rock-salt MgS, put: Y, on: cation, density: saturated, kelvin: 300, level: hse06-edges / py-sc-fermi, on r2SCAN's energies with HSE06's band edges / log10 of the free electrons per cm³ at 300 K: 14.6 / log10 of the dissolved donor atoms per cm³: 18.6 / Fermi level at 300 K, below the conduction-band bottom: 0.28 eV
Ba3Lu2O6 (I4/mmm) / py-sc-fermi, on r2SCAN's energies with HSE06's band edges (remark: or less) / log10 of the free electrons per cm³ at 300 K: 8.0
BiSbO₄ (Pnna, No. 52), put: donor, on: anion, density: saturated, kelvin: 300, level: hse06-edges / py-sc-fermi, on r2SCAN's energies with HSE06's band edges / log10 of the free electrons per cm³ at 300 K: 8.0 / log10 of the dissolved donor atoms per cm³: 16.9 / Fermi level at 300 K, below the conduction-band bottom: 0.70 eV
α-Bi₂Sn₂O₇ (Cc, No. 9), put: donor, on: anion, density: saturated, kelvin: 300, level: hse06-edges / py-sc-fermi, on r2SCAN's energies with HSE06's band edges (remark: or less) / log10 of the free electrons per cm³ at 300 K: 3.7
CaSnGeO5 (C2/c), put: donor, on: anion, density: 20, kelvin: 300, level: hse06-edges, depth: 0.03 / py-sc-fermi, on r2SCAN's energies with HSE06's band edges (remark: with a chosen level of 0.03 eV) / log10 of the free electrons per cm³ at 300 K: 14.4 / Fermi level at 300 K, below the conduction-band bottom: 0.26 eV
calcium tungsten oxide Ca₂WO₅ (P2₁/c, No. 14) / py-sc-fermi, on r2SCAN's energies with HSE06's band edges / log10 of the free electrons per cm³ at 300 K: 5.7 / Fermi level at 300 K, below the conduction-band bottom: 0.87 eV
BaLu2O4 (Pnma), put: donor, on: anion, density: saturated, kelvin: 300, level: hse06-edges / py-sc-fermi, on r2SCAN's energies with HSE06's band edges / log10 of the free electrons per cm³ at 300 K: 16.8 / log10 of the dissolved donor atoms per cm³: 18.1 / Fermi level at 300 K, below the conduction-band bottom: 0.14 eV
SrLu2O4 (Cmcm), put: donor, on: anion, density: saturated, kelvin: 300, level: hse06-edges / py-sc-fermi, on r2SCAN's energies with HSE06's band edges / log10 of the free electrons per cm³ at 300 K: 17.2 / log10 of the dissolved donor atoms per cm³: 19.0 / Fermi level at 300 K, below the conduction-band bottom: 0.11 eV